First-principles data

According to DFT-HSE06, the (110) Y$_2$ZnIn surface (P4/mmm) (7.6 Å film) has a work function φ of 3.72 eV. According to DFT-HSE06, the (110) surface of MgZr3Ti2 (P4/mmm) (8.5 Å film) has a work function φ of 3.66 eV. According to DFT-r2SCAN, the (101) W$_3$MoCr$_2$ surface (P4/mmm) (11.6 Å film) has a work function φ of 4.17 eV. At the HSE03 level, a film with its surfaces parallel to the (110) planes of Hf$_3$RhCu$_2$ (about 9 Å thick ({110} on the underlying cubic axes), with Ag for the outermost Cu) shows a work function φ of 4.22 eV. According to DFT (LDA), the (311) surface of Cu3Ge (Pm-3m) (4.4 Å film) has a work function φ of 4.76 eV. Measurements on Cu3Ge (Pmmn) find a work function of 4.47 eV (epitaxial film on sapphire, average value, Kelvin probe force microscopy). According to DFT (LDA), the (010) Y$_6$C$_2$NTe$_3$ surface (C2/m) (5.6 Å film) (remark: doubtful) has a work function φ of 3.22 eV. According to DFT-r2SCAN, the (311) L12 Ni$_3$Si surface (7.3 Å film) has a work function φ of 4.69 eV. At the DFT-r2SCAN level, the (10-10) surface of Ru3Ir2Co (P-3m1) (6.9 Å film) shows a work function φ of 4.82 eV. At the HISS level, the (10-10) surface of MgY2Rh3 (P-3m1) (12.1 Å film) shows a work function φ of 3.44 eV. At the HSEsol level, the (010) surface of Ti2WCo3Ge3 (Amm2) (10.5 Å film) (remark: doubtful: the cells may be in different spin or electronic states, so their differences needn't come from the stated change) shows a work function φ of 3.90 eV. According to DFT-r2SCAN, the (100) Zr$_4$PtZn surface (C2/m) (21.7 Å film) has a work function φ of 4.16 eV. At the DFT (LDA) level, a (001) film of ScGe (about 10 Å thick, with Y for the outermost Sc) shows a work function φ of 3.01 eV. At the DFT-PBEsol level, the (110) surface of AgSn4Sb5 (I4/mmm) (12.0 Å film) shows a work function φ of 4.50 eV. At the r2SCAN+SOC level, the (100) Pd$_2$Cu$_2$Sn surface (C2/m) (12.6 Å film) shows a work function φ of 4.48 eV. According to BLYP, the (100) MoCo$_2$Pt surface (I$\bar{4}$m2) (7.3 Å film) has a work function φ of 4.06 eV. At the DFT (LDA) level, a film with its surfaces parallel to the (110) planes of Ti$_3$Co$_2$Cu (about 8 Å thick, with Ir for the outermost Co) (remark: doubtful) shows a work function φ of 3.90 eV. At the DFT-PBEsol level, the (101) Sr$_4$AuGa surface (P4/mmm) (11.1 Å film) shows a work function φ of 2.62 eV. At the DFT-r2SCAN level, the (001) YP$_5$ surface (P2$_1$/m) (15.5 Å film) shows a work function φ of 3.88 eV. At the DFT-PBEsol level, a film with its surfaces parallel to the (101) planes of Ta$_3$B$_2$ (about 9 Å thick, with V for the outermost Ta) shows a work function φ of 4.14 eV. At the DFT (LDA) level, the (11-20) surface of ZrIrAs (P-6m2) (10.8 Å film) shows a work function φ of 4.01 eV. According to DFT-r2SCAN, the (110) FeCo$_5$ surface (P4/mmm) (6.9 Å film) has a work function φ of 4.43 eV. At the DFT-HSE06 level, the (001) Hf$_2$Mo$_2$C$_3$ surface (C2/m) (10.4 Å film) shows a work function φ of 3.91 eV. According to BEEF-vdW, the (11-20) surface of VGe2 (P6222) (6.3 Å film) has a work function φ of 4.35 eV. At the DFT-r2SCAN level, the (110) Sc$_5$SiS$_4$ surface (I4/m) (17.5 Å film) shows a work function φ of 2.65 eV. According to DFT-PBEsol, the (110) Co$_2$CuAl$_2$ surface (I4/mmm) (8.0 Å film) has a work function φ of 4.67 eV. According to BEEF-vdW, the (100) BaNiSnGe$_2$ surface (I4mm) (4.6 Å film) has a work function φ of 3.62 eV. At the TM level, the (101) Mg$_5$Sc$_4$ surface (I4/mmm) (8.4 Å film) shows a work function φ of 3.52 eV. According to TASK, the (001) K$_3$WS$_4$ surface (I$\bar{4}$3m) (19.0 Å film) has a work function φ of 2.73 eV. According to DFT-PBEsol, the (110) Zr$_8$N$_2$O$_3$ surface (C2/m) (5.5 Å film) has a work function φ of 3.31 eV. At the DFT-HSE06 level, the (010) Ag$_2$Al surface (Cm) (7.3 Å film) shows a work function φ of 4.27 eV. At the optB88-vdW level, the (110) surface of Ru3B (Cmcm) (10.6 Å film) shows a work function φ of 4.75 eV. According to DFT-PBEsol, the (110) Ag$_2$TeS surface (Cmc2$_1$) (12.2 Å film) has a work function φ of 4.40 eV.